ZrSnSe4, sheet, on the lattice of VSnSe4 / rev-vdW-DF2 / density of states within about 0.2 eV of the Fermi level: 0.177 states/eV per atom
AgCa2Sn [Amm2] / PBE / computed band gap: 0.00 eV
Ti2W3 [Fmmm] / r2SCAN / density of states within about 0.2 eV of the Fermi level: 1.054 states/eV per atom
TiZrGe2O8 [I-4m2] / MACE-MPA-0 (machine-learned potential) / volume: 11.5 Å³ per atom
SbVS4 [P63/mmc], on the lattice of SbVSe4 / PBE+D3(BJ) / density of states within about 0.4 eV of the Fermi level: 0.668 states/eV per atom / spin polarisation near the Fermi level: 55.13 % / largest spin moment on one atom: 1.121 μB
LiOSSb [R3m] / SevenNet-l3i5 (machine-learned potential) / formation energy: -0.86 eV per atom
zinc-blende Sn0.5Ge0.5, at 2 GPa / LDA / volume: 26.4 Å³ per atom
Ca2Ti2MnO8 [C2/m], +2% biaxial strain in the (001) plane, other dimensions held / r2SCANh / computed band gap: 3.51 eV
CuPt-ordered Ga0.5Al0.5As [R3m], -3% [1-100] uniaxial strain / GFN1-xTB (tight binding) / energy relative to the unstrained cell: 5.157 meV/atom / uniaxial stress, positive in tension: -2.363 GPa
GeIrNi3Si3 [Pm] / PBE / density of states within about 0.2 eV of the Fermi level: 0.278 states/eV per atom
AgCuInSn [Pm] / LDA / density of states within about 0.2 eV of the Fermi level: 0.348 states/eV per atom
ordered AlP0.75As0.25 [R3m] / BLYP / formation energy: -0.86 eV per atom